{"compound": "zinc indium selenide (ZnIn2Se4)", "space_group": "P-42m", "system": "temp. 300 K", "method": "r2SCAN+rVV10", "frequency below which heat is carried in 100 nm grains (50%) [cm-1]": 45, "frequency below which heat is carried in 100 nm grains (90%) [cm-1]": 84}
{"compound": "Mg2Pb", "space_group": "Fm-3m", "method": "r2SCAN meta-GGA", "mean phonon frequency (Mg) [cm-1]": 189, "mean phonon frequency (Pb) [cm-1]": 75}
{"compound": "Li(NH3)I", "space_group": "Cmc21", "system": "holes", "method": "HSE06 with spin–orbit coupling", "Seebeck coefficient at 600 K (doping 1e+18 per cm³) [μV/K]": 706, "Seebeck coefficient at 600 K (doping 1e+19 per cm³) [μV/K]": 508, "Seebeck coefficient at 600 K (doping 1e+20 per cm³) [μV/K]": 313, "Seebeck coefficient at 600 K (doping 1e+21 per cm³) [μV/K]": 140}
{"compound": "BiSbTe2S", "space_group": "R3m", "system": "at 300 K", "method": "r2SCAN+rVV10", "lattice thermal conductivity (a) [W/(m K)]": 1.9, "lattice thermal conductivity (b) [W/(m K)]": 1.9, "lattice thermal conductivity (c) [W/(m K)]": 0.52}